Computed values

| Compound | Space group | System | Theory | Remark | Result |
|---|---|---|---|---|---|
| Co3Pd3HfGe4 | Pm | - | PET-OMat-S (machine-learned potential) | - | formation energy from the elements -0.39 eV/atom |
| NpSe(110) | Fm-3m | 12.1 Å slab | DFT (PBEsol) | - | magnetic moment per atom 2.18 μB/atom |
| YIn7 | Fm-3m | neutral antisite In on the Y sublattice, simulation box of 32 atoms | DFT (r2SCAN) | - | average nearest-neighbor outward relaxation at the defect site -0.003 Å; maximum host-atom displacement Δr_max 0.033 Å |
| SrIn2I4 | C2/m | - | hybrid DFT (HSE06) | - | cell parameter a 15.98 Å; cell parameter along the b axis 4.801 Å; c 10.45 Å; density 4.222 g/cm³; average nearest-neighbour interatomic distance 3.286 Å; β angle of the conventional unit cell 126.0 degrees |
| Ca4InSb | P4/mmm | - | DFT (PBEsol) | - | minimum optical phonon frequency ω_min at the Γ point (imaginary modes negative) 81.27 cm^-1 |
| wurtzite-stannite Cu2HgSiS4 | - | Si-site Nb, 1 of 4 replaced | hybrid DFT (HSE06) | - | substitutional energy 0.16 eV |
| Ti2Sn(001) | I4/mmm | 4.5 Å slab | vdW-DF2 | doubtful: it includes the strain energy of another functional's geometry | γ_surf 2.38 J m-2 |
| Pd7SnP2(110) | Fmmm | 4.0 Å slab | DFT (PBEsol) | - | γ_surf 1.35 J m-2 |
| YRu2Ga2B | P4/mmm | neutral antisite B on the Ga sublattice, 24-site supercell, all Δμ = 0 relative to the elemental phases | SevenNet-0 (machine-learned potential) | - | formation energy 0.71 eV |
| BaMg2Au | R3m | Au-site Cd, 1 of 8 replaced | PET-OMAD-S (machine-learned potential) | - | substitutional energy 1.00 eV |
| Hf3Zr2SSe9 | Cm | two-dimensional crystal, 2-layer slab | PET-OMat-S+D3(BJ) (machine-learned potential) | - | cleavage energy Ecl 0.45 J m-2 |
| Al4GaP2As3 | Cm | - | PET-OMAD-S+D3(BJ) (machine-learned potential) | - | formation energy from the elements -0.39 eV/atom |
| Bi7SbO4S8 | I4mm | - | r²SCAN+D3(BJ) | - | direction-averaged hole mass mh (harmonic mean) 0.417 m_e; optical transition energy (median) 3.295 eV; enthalpy of mixing ΔH_mix from the P4/nmm end members Bi2OS2 and Sb2OS2 0.248 meV/atom |
| ScGeTaO6 | P42nm | - | HSEsol | - | calculated minimum direct band gap 3.991 eV |
| ScCoFeGe2 | I-4m2 | Zn substituting for Fe, 1 in 5 | HISS | - | average DOS within approximately ±0.4 eV of the Fermi level 0.293 states/eV per atom |
| BaAgSn | P213 | - | SevenNet-0 (machine-learned potential) | - | V/N 34.2 A^3/atom |
| AlB2-type YSi2 | - | Si-site Ir, dopant: Ir, 3.12% | hybrid DFT (HSE06) | - | average DOS within approximately ±0.4 eV of the Fermi level 0.403 states/eV per atom |
| Si7C | Cm | C-site Ga (site 2 of 2), 1 of 4 replaced | DFT (PBEsol) | doubtful: it relaxed to a cell whose proportions differ from the given one's by over 8% | average DOS within approximately ±0.4 eV of the Fermi level 0.146 states/eV per atom |
| Mg2Zn8Se2TeS7 | Pm | - | hybrid DFT (HSE06) | - | electron effective mass 0.19 m_e |
| La3Cr2N6(101) | I4/mmm | 11.2 Å slab | HISS | - | calculated bandgap 0.00 eV |
| Y2GaTe(11-20) | R-3m | 10.1 Å slab | hybrid DFT (HSE06) | - | average DOS within approximately ±0.2 eV of the Fermi level 0.404 states/eV per atom |
| Sr2Bi2O2Te3 | C2/m | - | DFT (r2SCAN) | - | V/N 28.7 A^3/atom |
| zincblende Si0.5Ge0.5 | - | Si-site Nb, 1 of 27 replaced | r²SCAN+rVV10 | - | total spin moment ms of the cell 1 μB; maximum site-projected spin moment 0.676 μB |
| LaRh2P2 | P4/nmm | neutral La vacancy, 40-site supercell, all Δμ = 0 relative to the elemental phases | rev-vdW-DF2 | doubtful: it includes the strain energy of another functional's geometry | formation energy 5.09 eV |
| Sc2SnN(11-20) | P63/mmc | 8.2 Å slab | DFT (r2SCAN) | - | γ_surf 1.51 J m-2 |
| TiIrGe | P-6m2 | neutral C at an interstitial site, simulation box of 36 atoms | DFT (r2SCAN) | - | maximum host-atom displacement Δr_max 0.201 Å |
| Pd3AuZn(001) | C2/c | 9.0 Å slab | DFT (r2SCAN) | - | average DOS within approximately ±0.2 eV of the Fermi level 0.457 states/eV per atom |
| CsScS2(11-20) | P63/mmc | 5.7 Å slab | r²SCAN+rVV10 | - | CBM depth below vacuum 2.30 eV |
| SrSeO3(100) | P21/m | 8.4 Å slab | TASK | doubtful | calculated bandgap 5.05 eV |
| ordered SrS0.8Se0.2 | C2/m | - | DFT (r2SCAN) | - | formation energy from the elements -2.46 eV/atom |
| Sr3PdSn3Bi2 | P31m | neutral Sr vacancy, 27-site supercell, all Δμ = 0 relative to the elemental phases | hybrid DFT (HSE06) | doubtful: it includes the strain energy of another functional's geometry | formation energy 2.50 eV |
| Te4O9 | R-3 | Cu substituting for Te (6-fold site), 1 in 8 | LDA+U | doubtful | total spin moment ms of the cell 0.495 μB; maximum site-projected spin moment 0.031 μB |